r2SCAN run on CsRu2P2 (I4/mmm, tetragonal) finished: volume = 23.0 Å^3/atom